Computed values

zircon scandium vanadate(100) surface by r²SCAN → specific surface energy 0.60 J/m^2
Sn₃Pd₁₂Fe(114) surface [P4/mmm, tetragonal] by r²SCAN → specific surface energy 1.32 J/m^2
Pb₇Ca(111) surface [Fm-3m, cubic] by r²SCAN → specific surface energy 0.35 J/m^2
K2AgF4 [Cmce], (131) surface by r²SCAN → specific surface energy 0.29 J/m^2